[GGA-PBEsol] tetragonal Ru4Pt3 [#139], (110) face, 5.7 Å film: density of states within about 0.2 eV of the Fermi level = 1.118 states/eV per atom
[GGA-PBEsol] tetragonal ordered Zr0.5Ti0.5Fe [#123], (110) face, 8.5 Å film: density of states within about 0.2 eV of the Fermi level = 1.013 states/eV per atom
[r²SCAN] Ti3Fe2Pd, (110) film, about 8 Å thick (on the ordered crystal's own axes), with Mn for the outermost Fe: density of states within about 0.2 eV of the Fermi level = 0.853 states/eV per atom
[SG4] AuCu2Zn, (100)-oriented slab, about 8 Å thick: density of states within about 0.2 eV of the Fermi level = 0.298 states/eV per atom
[TM] rhombohedral Ti3Mo3Al2 [#155], (10-10) face, 10.2 Å film: density of states within about 0.2 eV of the Fermi level = 1.043 states/eV per atom
[N12] orthorhombic Ti3SiC [#62], (001) face, 17.6 Å film: density of states within about 0.2 eV of the Fermi level = 0.815 states/eV per atom
[r²SCAN] Zr2Co2Sn [P4/mbm], (100) surface, 3.5 Å film: density of states within about 0.2 eV of the Fermi level = 0.893 states/eV per atom
[GGA-PBEsol] tetragonal BaYBi [#139], (001) face, 9.1 Å film: density of states within about 0.2 eV of the Fermi level = 1.635 states/eV per atom
[HSE] NiAgIn2 [Imm2]: density of states within about 0.2 eV of the Fermi level = 0.370 states/eV per atom, mean Fermi velocity = 8.853 10⁵ m/s
[r²SCAN] tetragonal Sc3Ir2Cu [#123]: density of states within about 0.2 eV of the Fermi level = 0.393 states/eV per atom
[optB86b-vdW] orthorhombic Pt5Ni [#65], (010) face, 17.4 Å film: density of states within about 0.2 eV of the Fermi level = 1.640 states/eV per atom, spin polarisation near the Fermi level = -28.00 %, largest spin moment on one atom = 0.720 μB
[HSE] monoclinic Fe9Ge [#12], (010) face, 7.9 Å film: density of states within about 0.2 eV of the Fermi level = 0.343 states/eV per atom, spin polarisation near the Fermi level = -39.71 %, largest spin moment on one atom = 3.174 μB